YScAs2 (space group R-3m) was studied in DFT (r2SCAN), where its volume equals 22.6 Å³ per atom.
Within hybrid DFT (HSE06), HfTaGaC (space group P-3m1) is found to have a density of states within about 0.2 eV of the Fermi level of 0.240 states/eV per atom.
Within HSE06+D3(BJ), Re2MoS5Se (space group Cm) is found to have an electron effective mass of 0.67 electron masses.
Within DFT (r2SCAN), Sc5Al3N8 (space group R-3m) is found to have a hole mass (harmonic mean over directions) of 0.458 m_e.
W3Cu2 (space group I4/mmm) was studied in DFT (PBEsol), where its formation energy equals 0.32 eV per atom.
PdWP2 (space group P63/mmc) was studied in PET-OMat-S (machine-learned potential), where its volume equals 15.4 Å³ per atom.
tetragonal potassium azide (space group I4/mcm) (under uniaxial strain of -3% in the [100] direction, other dimensions fixed) was studied in DFT (r2SCAN), where its energy relative to the unstrained cell equals 2.473 meV/atom and its uniaxial stress, positive in tension equals -1.674 GPa.
In2BP3 (space group I-4m2) was studied in RPA@r2SCAN, where its formation energy equals -0.03 eV per atom.
Within PET-OMat-S (machine-learned potential), In2Al2As3Sb (space group R3m) is found to have a bulk modulus of 51 GPa.
Within DFT (r2SCAN), FeSi-type PdAl (applied [110]–[001] shear of +1.5%) is found to have a lowest optical phonon at the zone centre (negative if imaginary) of 131.4 cm⁻¹.
Within DFT (PBEsol), LaTa2Ru3 (space group P4/mmm) is found to have a lowest optical phonon at the zone centre (negative if imaginary) of 59.16 cm⁻¹.
Ba2Cd2As2O (space group I4/mmm) was studied in hybrid DFT (HSE06) (remark: without LO-TO splitting), where its highest zone-center phonon equals 309 cm⁻¹.